CaGeO3 wollastonite (P-1, No. 2), Pt substitutional on Ge (site 2 of 3), 1 in 6 / GW (G₀W₀@r²SCAN) / calculated energy separation between the highest filled and lowest empty states: 2.537 eV
CsRb4Br5 (I4/mmm, No. 139), (1 1 0) facet, 6.9 Å film / PET-OMat-S (machine-learned potential) / surface energy γ: 0.08 J/m²
Pt7Ag6 (R-3m), (10-11) surface, 13.5 Å film / DFT (LDA) / calculated band gap E_g: 0.00 eV
Nb2VC2 (C2/m, No. 12), (0 0 1) facet, 5.5 Å film / DFT-HSE06 / calculated band gap E_g: 0.00 eV